Simulation summary

## La3YO6 (lanthanum yttrium oxide) (space group R-3)
r2SCAN (on a learned potential's structures, which DFT didn't relax again where its forces were small, with any size correction from that potential's own relaxations) results
diffusion barrier of interstitial copper along the most favourable path: 0.734 eV

## Nb4VO12 (space group P1)
r2SCAN+U (on a learned potential's structures, which DFT didn't relax again where its forces were small, with any size correction from that potential's own relaxations) results
diffusion barrier of interstitial copper along the most favourable path: 1.155 eV

## BaCaV4N8 (space group P-31m)
r2SCAN (on a learned potential's structures, which DFT didn't relax again where its forces were small, with any size correction from that potential's own relaxations) results
diffusion barrier of interstitial copper along the most favourable path: 0.591 eV

## barium zirconium borate (space group R-3c)
r2SCAN (on a learned potential's structures, which DFT didn't relax again where its forces were small, with any size correction from that potential's own relaxations) results
diffusion barrier of interstitial copper along the most favourable path: 0.174 eV